DFT results

| Crystal | System | Functional | Remark | Result |
|---|---|---|---|---|
| clean gold (111) surface | ordered monolayer of the phosphonic acid C6H2F5O3P (R-PO(OH)2 → RPO3H* + ½ H2, R = pentafluorophenyl), areal density 3.43 nm⁻², 2-molecule supercell | optB88-vdW on rev-vdW-DF2 geometries | not checked against measurements; without the herringbone reconstruction | average reaction energy per adsorbate (uncoated surface and gas as reference, negative = favourable) -1.02 eV |
| clean rutile TiO₂ (110) surface | ordered monolayer of the sulfonic acid C12H26O3S (R-SO3H → RSO3* + H*, R = dodecyl, H* on a surface anion), areal density 5.23 nm⁻², 2-molecule supercell | optB88-vdW on rev-vdW-DF2 geometries | not checked against measurements; sensitive to the slab's thickness; not every molecule is bonded to the surface; protons moved, so the layer isn't quite the equation's product | average reaction energy per adsorbate (uncoated surface and gas as reference, negative = favourable) -2.97 eV |
| bare ZrN(100) | ordered monolayer of the carboxylic acid C5H10O2 (R-COOH → RCOO* + ½ H2, R = butyl), 3.18 molecules per nm², 1 per cell | rev-vdW-DF2 | not checked against measurements | average reaction energy per adsorbate (uncoated surface and gas as reference, negative = favourable) -3.28 eV; grafting energy per unit area from the vapour onto the ungrafted surface (negative = favourable) -10.4 eV/nm²; work function of the bare surface 2.73 eV |
| bare AlN(10-10) | ordered monolayer of the phosphonic acid C6H2F5O3P (R-PO(OH)2 → RPO3H* + H*, R = pentafluorophenyl, H* on a surface anion), 4.32 molecules per nm², 2 per cell | r2SCAN+rVV10 on rev-vdW-DF2 geometries | not checked against measurements; protons moved, so the layer isn't quite the equation's product; the molecules pull a cation off the surface, and may etch it | average reaction energy per adsorbate (uncoated surface and gas as reference, negative = favourable) -6.36 eV |
| bare monoclinic ZrO₂(001) substrate | ordered monolayer of the phosphonic acid C10H6F17O3P (R-PO(OH)2 → RPO3H* + H*, R = 1H,1H,2H,2H-perfluorodecyl, H* on a surface anion), areal density 3.73 nm⁻², 1-molecule supercell | r2SCAN+rVV10 on rev-vdW-DF2 geometries | not checked against measurements; the surface may rebuild to a lower form | average reaction energy per adsorbate (uncoated surface and gas as reference, negative = favourable) -4.47 eV |
| bare Al(111) | ordered monolayer of the phosphonic acid C8H19O3P (R-PO(OH)2 → RPO3H* + ½ H2, R = octyl), 4.84 molecules per nm², 1 per cell | r2SCAN+rVV10 on rev-vdW-DF2 geometries | not checked against measurements; a thicker slab binds a little more weakly | average reaction energy per adsorbate (uncoated surface and gas as reference, negative = favourable) -3.08 eV |
| OH/NH-terminated β-Si₃N₄(0001) (6.0 and 6.0 nm⁻², respectively) | ordered monolayer of the silanetriol C6H7F9O3Si (O-H* + R-Si(OH)3 → O-Si(OH)2R* + H2O, R = 1H,1H,2H,2H-perfluorohexyl), areal density 2 nm⁻², 1-molecule supercell | BEEF-vdW on rev-vdW-DF2 geometries | not checked against measurements; the silanes aren't cross-linked; the uncoated surface has a lower, rebuilt form | average reaction energy per adsorbate (uncoated surface and gas as reference, negative = favourable) -1.08 eV |
| bare rutile GeO2(110) | ordered monolayer of the amine C10H6F17N (R-NH2 → RNH2*, R = 1H,1H,2H,2H-perfluorodecyl), 2.24 molecules per nm², 2 per cell | BEEF-vdW on rev-vdW-DF2 geometries | not checked against measurements; sensitive to the slab's thickness | average reaction energy per adsorbate (uncoated surface and gas as reference, negative = favourable) -2.25 eV |
| clean copper (110) surface | ordered monolayer of the carboxylic acid C19H38O2 (R-COOH → RCOO* + ½ H2, R = octadecyl), areal density 5.58 nm⁻², 1-molecule supercell | r2SCAN+rVV10 on rev-vdW-DF2 geometries | not checked against measurements; a thicker slab binds a little more weakly | average reaction energy per adsorbate (uncoated surface and gas as reference, negative = favourable) -2.83 eV |
| clean rutile SnO₂ (110) surface | ordered monolayer of the carboxylic acid C13H10O2 (R-COOH → RCOO* + H*, R = biphenyl-4-yl, H* on a surface anion), areal density 2.33 nm⁻², 1-molecule supercell | rev-vdW-DF2 | not checked against measurements; sensitive to the slab's thickness | average reaction energy per adsorbate (uncoated surface and gas as reference, negative = favourable) -2.90 eV; grafting energy per unit area from the vapour onto the ungrafted surface (negative = favourable) -6.8 eV/nm² |
| bare Ni(111) | ordered monolayer of the phosphonic acid C6H7O3P (R-PO(OH)2 → RPO3H* + ½ H2, R = phenyl), 4.81 molecules per nm², 2 per cell | rev-vdW-DF2 | not checked against measurements | average reaction energy per adsorbate (uncoated surface and gas as reference, negative = favourable) -1.69 eV; grafting energy per unit area from the vapour onto the ungrafted surface (negative = favourable) -8.1 eV/nm²; work function of the bare surface 5.36 eV |
| bare Ag(111) | ordered monolayer of the carboxylic acid C8H8O2 (R-COOH → RCOO* + ½ H2, R = benzyl), 4.63 molecules per nm², 2 per cell | optB88-vdW on rev-vdW-DF2 geometries | not checked against measurements | average reaction energy per adsorbate (uncoated surface and gas as reference, negative = favourable) -0.94 eV |
| clean cobalt (0001) surface | ordered monolayer of the carboxylic acid C7H5F9O2 (R-COOH → RCOO* + ½ H2, R = 1H,1H,2H,2H-perfluorohexyl), areal density 3.17 nm⁻², 1-molecule supercell | optB88-vdW on rev-vdW-DF2 geometries | not checked against measurements | average reaction energy per adsorbate (uncoated surface and gas as reference, negative = favourable) -1.79 eV |
| uncoated RuO₂(110) substrate | ordered monolayer of the carboxylic acid C5H10O2 (R-COOH → RCOO* + H*, R = butyl, H* on a surface anion), areal density 3.4 nm⁻², 2-molecule supercell | rev-vdW-DF2 | not checked against measurements; r2SCAN+rVV10's magnetism here may be an artefact; without spin, though the layer may be magnetic | average reaction energy per adsorbate (uncoated surface and gas as reference, negative = favourable) -2.63 eV; grafting energy per unit area from the vapour onto the ungrafted surface (negative = favourable) -8.9 eV/nm² |
| clean platinum (111) surface | ordered monolayer of the phosphonic acid C4H11O3P (R-PO(OH)2 → RPO3H* + ½ H2, R = butyl), areal density 3.75 nm⁻², 1-molecule supercell | r2SCAN+rVV10 on rev-vdW-DF2 geometries | not checked against measurements | average reaction energy per adsorbate (uncoated surface and gas as reference, negative = favourable) -1.32 eV; work function of the bare surface 5.85 eV |
| bare monoclinic HfO₂(-111) substrate | ordered monolayer of the carboxylic acid C7H5F9O2 (R-COOH → RCOO* + H*, R = 1H,1H,2H,2H-perfluorohexyl, H* on a surface anion), areal density 3.44 nm⁻², 3-molecule supercell | r2SCAN+rVV10 on rev-vdW-DF2 geometries | not checked against measurements | average reaction energy per adsorbate (uncoated surface and gas as reference, negative = favourable) -3.04 eV |